DFT results

crystal; case; theory; remark; shortest adsorbate–surface S–Zr distance (S of the adsorbate, Zr of the surface) [Å]; shortest adsorbate–surface H–O distance (H of the adsorbate, O of the surface) [Å]; largest S-H bond stretch on adsorption [%]; Bader net charge of the adsorbate [e]
m-ZrO₂(1̄11) hydroxylated with 4.5 bridging OH nm⁻²; butanethiol adsorbed, 1.33 nm² cell; r2SCAN+rVV10; includes a rearrangement of the surface; 2.84; 1.76; 3; 0.04